DFT results

[PBE0-D3(BJ)/SMD//B3LYP-D4] Si–C bond cleavage by aqueous F⁻ in the low-k organosilicate cluster model Si(OH)F₂-CH₃, 3 additional explicit water molecules, 1 M etchant, associative mechanism (remark: this method missed its lab check; the change with temperature is unreliable): log10 of the Eyring rate constant per bond (s⁻¹) at 80 °C and 1 M etchant = -11.6
[DLPNO-CCSD(T)/CBS//B3LYP-D4 plus ωB97M-V/SMD solvation] aqueous oxidation of the Si-Si bond of SiH3-SiH3 (a cluster model of silicon) by H2O2, reactants plus 3 explicit H2O, etchant conc. 1 M, multistep oxidative route (remark: this method missed its lab check; the change with temperature is unreliable): log10 of the Eyring rate constant per bond (s⁻¹) at 80 °C and 1 M etchant = -9.8
[ωB97M-V/C-PCM//B3LYP-D4] breaking of the Si-Si dimer bond of SiF-Si by HF₂⁻ in aqueous solution (silicon modeled as a nine-atom Si(100) cage, terminated with H), 3 additional explicit water molecules, 1 M etchant, associative mechanism (remark: this method missed its lab check; the change with temperature is unreliable): log10 of the Eyring rate constant per bond (s⁻¹) at 80 °C and 1 M etchant = 3.0
[r2SCAN-D4/SMD//B3LYP-D4] aqueous In(OH)₂(H₂O)-SbH₂ + HBr reaction (In–Sb cleavage, InSb cluster model), 3 extra explicit H2O, [preassociated etchant] = 1 M, direct route, no adduct (remark: this method missed its lab check; the change with temperature is unreliable; a lower path may exist; the metal has fewer neighbors than in many solids, so may react far more easily than its film; the metal may hold too few waters; ωB97M-V's barriers on metals are below measured ones): log10(k_Eyring/s⁻¹) per bond at 80 °C with 1 mol/L pre-associated etchant = -6.6
[LC-ωPBE-D3(BJ)/SMD//B3LYP-D4] aqueous cleavage of the Si-O bond of Si(OH)2F-OSiH3 (a cluster model of SiO2) by water (helped by acetic acid), 3 additional explicit water molecules, 1 M etchant, associative mechanism (remark: this method missed its lab check; the change with temperature is unreliable): log10 of the Eyring rate constant per bond (s⁻¹) at 80 °C and 1 M etchant = 2.8
[ωB97M-V/C-PCM//B3LYP-D4] two-HF pathway for In–O cleavage in the In(OH)₂(H₂O)-OIn(OH)₂(H₂O) model of In₂O₃ in aqueous solution, 3 additional explicit water molecules, 1 M preassociated etchant, incoming ligand binds to the metal first (remark: this method missed its lab check; the change with temperature is unreliable; the metal has fewer neighbors than in many solids, so may react far more easily than its film; the metal may hold too few waters; ωB97M-V's barriers on metals are below measured ones; forms with a further bridge, which can be much lower, were left out): log10(k_Eyring/s⁻¹) per bond at 80 °C with 1 mol/L pre-associated etchant = 6.1
[ωB97M-V/C-PCM//B3LYP-D4] the aqueous cleavage of the In-N bond of InCl2(H2O)-NH2 (a cluster model of InN) by HCl, 3 further explicit waters, etchant at 1 mol/L, its parts already together, a path on which the metal first binds the new group (remark: this method missed its lab check; the change with temperature is unreliable; the metal has fewer neighbors than in many solids, so may react far more easily than its film; the metal may hold too few waters; ωB97M-V's barriers on metals are below measured ones): log10(k_Eyring/s⁻¹) per bond at 80 °C with 1 mol/L pre-associated etchant = 5.1
[PBE0-D3(BJ)/SMD//B3LYP-D4] the aqueous cleavage of the Ge-N bond of Ge(OH)3-NHGe(OH)3 (a cluster model of the oxidised surface of a nitride of Ge) by HF with H3O⁺, 3 further explicit waters, etchant at 1 mol/L, its parts already together, associative path (remark: this method missed its lab check; the change with temperature is unreliable): log10(k_Eyring/s⁻¹) per bond at 80 °C with 1 mol/L pre-associated etchant = 8.3
[PBE0-D3(BJ)/SMD//B3LYP-D4] Si–O scission (cluster: Si(CH₃)(OH)₂-OH, model for: low-k OSG, etchant: aq. HF₂⁻), 3 additional explicit water molecules, 1 M etchant, associative mechanism (remark: this method missed its lab check; the change with temperature is unreliable): log10 of the Eyring rate constant per bond (s⁻¹) at 80 °C and 1 M etchant = 1.2
[LC-ωPBE-D3(BJ)/SMD//B3LYP-D4] Si–H bond breaking by F⁻ attack on Si(GeH₃)₂(SiH₃)-H in water (cluster model for SiGe), 3 additional explicit water molecules, 1 M etchant, associative mechanism (remark: this method missed its lab check; the change with temperature is unreliable): log10 of the Eyring rate constant per bond (s⁻¹) at 80 °C and 1 M etchant = -8.8
[r2SCAN-D4/SMD//B3LYP-D4] aqueous Si(OH)₂F-OSi(OH)₃ + OH⁻ reaction (Si–O cleavage, SiO₂ cluster model), 4 additional explicit water molecules, 1 M etchant, associative mechanism (remark: this method missed its lab check; the change with temperature is unreliable): log10 of the Eyring rate constant per bond (s⁻¹) at 80 °C and 1 M etchant = 7.4
[LC-ωPBE-D3(BJ)/SMD//B3LYP-D4] the aqueous cleavage of the Si-H bond of Si(OH)2F-H by OH⁻, 3 further explicit waters, etchant at 1 mol/L, associative path (remark: this method missed its lab check; the change with temperature is unreliable): log10 of the Eyring rate constant per bond (s⁻¹) at 80 °C and 1 M etchant = 5.9